First-principles data

Crystal	Symmetry	System	Functional	Remark	Surface energy σ [J/m2]
SrRh2(10-10) surface	P63/mmc, no. 194	film 9.3 angstroms in thickness	DFT-HSE06	doubtful: it includes the strain energy of another functional's geometry	1.04
MgLaCu2	P63/mmc	(10-10) surface, 7.9 Å film	SevenNet-0 (machine-learned potential)	-	0.97
CaMgIn(10-10) surface	P-62m, no. 189	film 20.7 angstroms in thickness	PET-OMAD-S (machine-learned potential)	-	0.79
Pd3NiZn2(010) surface	Cmmm, no. 65	film 19.0 angstroms in thickness	PET-OMat-S (machine-learned potential)	-	1.31
Nb2Mo3Si10(010) surface	Fmmm, no. 69	film 8.0 angstroms in thickness	DFT-r2SCAN	-	2.12
Pd8AuSn6(0001) surface	R-3, no. 148	film 10.9 angstroms in thickness	DFT-PBEsol	-	0.72
BaPd2P4(100) surface	I4/mmm, no. 139	film 10.2 angstroms in thickness	r²SCAN+rVV10	doubtful: it includes the strain energy of another functional's geometry	0.77
Zr3RhN(110) surface	Cmcm, no. 63	film 12.5 angstroms in thickness	DFT-HSE06	doubtful: it includes the strain energy of another functional's geometry	2.12
PbMn2Cl6(11-20) surface	P-31m, no. 162	film 12.9 angstroms in thickness	PET-OMat-S (machine-learned potential)	-	0.15
Ta2NbSi2(100) surface	P4/mbm, no. 127	film 10.0 angstroms in thickness	MS-B86bl	doubtful: it includes the strain energy of another functional's geometry	2.52
GaNbO4(110) surface	Pnc2, no. 30	film 8.5 angstroms in thickness	DFT-PBEsol	-	1.18
hexagonal CdSe(10-10) surface	-	film 11.2 angstroms in thickness	DFT-r2SCAN	-	0.32
NbIrCo	P63/mmc	(10-10) surface, 10.9 Å film	SevenNet-0 (machine-learned potential)	-	1.75
YRu4P2	P42/mnm	(001) surface, 7.5 Å film	r²SCAN-L	doubtful: it includes the strain energy of another functional's geometry	2.12
PbCd2SeTe2	Cm	(010) surface, 9.0 Å film	PET-OMat-S+D3(BJ) (machine-learned potential)	-	0.32
LaAu4AgGa2(11-20) surface	R-3m, no. 166	film 8.9 angstroms in thickness	HSEsol	doubtful: it includes the strain energy of another functional's geometry	1.01